DFT results

At the r2SCAN meta-GGA level, Ca3InO in Pm-3m (remark: the magnetic order is undecided) shows a net spin moment of 0.06 μB per atom. According to r2SCAN meta-GGA, Mn6CoOs in Cmmm, no. 65 has a net spin moment of 1.10 μB per atom. At the r2SCAN meta-GGA level, trinickel silicide (Ni3Si) in Pm-3n, no. 223 shows a net spin moment of 0.00 μB per atom. At the r2SCAN meta-GGA level, PdCu4 in Cmmm, no. 65 shows a net spin moment of 0.00 μB per atom. According to r2SCANh, Sr2Zn3(PO4)2(TeO3)2 in P21/c has a net spin moment of 0.00 μB per atom. According to r2SCAN+rVV10, MgZn2Te3 in Cmc21, no. 36 has a net spin moment of 0.00 μB per atom. At the r2SCAN+rVV10 level, RbLiZnTe2 in I-4m2 shows a net spin moment of 0.00 μB per atom. According to r2SCAN meta-GGA, Cu2GeO3 in Cmc21, no. 36 has a net spin moment of 0.00 μB per atom. According to r2SCAN meta-GGA, La5AlSi2O13 in P21/m, no. 11 has a net spin moment of 0.00 μB per atom. According to HSE06 hybrid DFT, Ag2CdGeSe4 in I-4, no. 82 has a net spin moment of 0.00 μB per atom. According to r2SCAN+rVV10, Ag2HgSiSe4 in I-4, no. 82 has a net spin moment of 0.00 μB per atom. At the r2SCAN+U level, SrV3O7 in Pmmn, no. 59 shows a net spin moment of 0.00 μB per atom. At the r2SCAN meta-GGA level, YMgAg in P-62m, no. 189 shows a net spin moment of 0.00 μB per atom. At the r2SCAN meta-GGA level, Ti6O in P-31m, no. 162 shows a net spin moment of 0.00 μB per atom. According to r2SCAN meta-GGA, Cu2ZnSiSeS3 in Pc, no. 7 has a net spin moment of 0.00 μB per atom. According to r2SCAN meta-GGA, ScPdSn in P-62c, no. 190 has a net spin moment of 0.00 μB per atom.